DFT results

r2SCAN run on (11-1) Cs3BP2 surface [C2/c, No. 15] finished: surface formation energy = 0.2 J/m^2
r2SCANh run on ZnCdMg2S4 [I-42m, No. 121] finished: volume per atom = 22 Å^3/atom
r2SCAN run on (110) gadolinium oxycarbonate surface [Cmcm, No. 63] finished: surface formation energy = 0.7 J/m^2
r2SCAN run on NiHf3Ge3 [C2/m, No. 12] finished: calculated density = 11.45 g/cm^3, formation energy ΔE_cp relative to the most competing phases = 19 meV/atom, cohesive energy E_c = 5.81 eV/atom, total density of states (TDOS) at E_F = 0.43 per eV per atom
r2SCANh run on CdHg2Te3 [Cc, No. 9] finished: volume per atom = 35 Å^3/atom
r2SCAN run on elpasolite dipotassium sodium hexafluoroaluminate finished: net spin moment = 0.0 μ_B/atom
PBEsol+U+V (U and V by linear response) run on PbMg7Ni16O32 [C2], element: Ni finished: maximum local magnetic moment (PBEsol+U+V) = 1.66 Bohr magnetons
BEEF-vdW, on RPBE's structures run on (0001) Mg5DySb4 surface [P-3m1, No. 164] finished: OH adsorption energy (BEEF-vdW) = -2.04 eV, energy of adsorption E_ad of chlorine at the BEEF-vdW level = -2.52 eV, ΔΔE_ads(Cl − OH) from DFT with BEEF-vdW = -0.48 eV